Simulation summary

crystal	case	theory	remark	result
gaseous SnH2	name: tin dihydride	binary-encounter-Bethe (BEB) theory on Hartree-Fock orbitals with an ωB97M-V threshold	-	maximum total EI cross section 5.79 Å²
gaseous HfCpF	name: (cyclopentadienyl)fluorohafnium	binary-encounter-Bethe (BEB) theory on Hartree-Fock orbitals with an ωB97M-V threshold	not checked against measurements; its ionization threshold is unsure; Hartree-Fock's electronic state may differ from DFT's; spin-contaminated	maximum total EI cross section 16.1 Å²; electron energy at which the ionization cross section peaks 73 eV
gaseous MgBr(NH2)	name: amidobromomagnesium	binary-encounter-Bethe (BEB) theory on Hartree-Fock orbitals with an ωB97M-V threshold	not checked against measurements	maximum total EI cross section 9.57 Å²; electron energy at which the ionization cross section peaks 62 eV
gaseous SiHClBrI	name: bromochloroiodosilane	binary-encounter-Bethe (BEB) theory on Hartree-Fock orbitals with an ωB97M-V threshold	not checked against measurements	maximum total EI cross section 14.8 Å²; electron energy at which the ionization cross section peaks 62 eV
gaseous CBr2	name: dibromomethylene	binary-encounter-Bethe (BEB) theory on Hartree-Fock orbitals with an ωB97M-V threshold	not checked against measurements	maximum total EI cross section 9.54 Å²; electron energy at which the ionization cross section peaks 65 eV
gaseous PtO	name: platinum monoxide	binary-encounter-Bethe (BEB) theory on Hartree-Fock orbitals with an ωB97M-V threshold	not checked against measurements; Hartree-Fock's electronic state may differ from DFT's	maximum total EI cross section 7.37 Å²; electron energy at which the ionization cross section peaks 81 eV
gaseous HCHO	name: formaldehyde	binary-encounter-Bethe (BEB) theory on Hartree-Fock orbitals with an ωB97M-V threshold	-	maximum total EI cross section 3.83 Å²
gaseous MoSCl2	name: dichlorosulfidomolybdenum	binary-encounter-Bethe (BEB) theory on Hartree-Fock orbitals with an ωB97M-V threshold	not checked against measurements; Hartree-Fock's electronic state may differ from DFT's	maximum total EI cross section 13.5 Å²; electron energy at which the ionization cross section peaks 70 eV